DFT results

With rev-vdW-DF2 on r²SCAN+rVV10 geometries, we obtain for the reaction Si-O + NH3 → Si-NH2 + H-O of one molecule with one Si-O bond in Si27C18O45H54 supercell representing low-k OSG (SiCOH) with 2 terminal methyls per 3 Si (one representative site, d(Si–O) = 1.61 Å, ∠Si–O–Si = 139°, attacked Si bound to 4 O, leaving O to 2 Si) (remark: not checked against measurements; the glass is a bond-switching model) an energy of the molecule beside the bond before it reacts (relative to the free gas and the empty glass) of -0.16 eV. With r²SCAN+rVV10, we obtain for the reaction P=O + NH3 → P(NH2)-OH of one molecule with one P=O bond in PSG with a cation fraction P/(P + Si) of 1/9 (model Si32P4O74) (at one representative 1.46 Å bond, attacked P with P–O bond lengths of 1.46, 1.55, 1.57 and 1.57 Å, double-bonded O bound to 1 P) (remark: not checked against measurements; the glass is a bond-switching model; other bonds change too) an energy of the molecule beside the bond before it reacts (relative to the free gas and the empty glass) of -0.62 eV.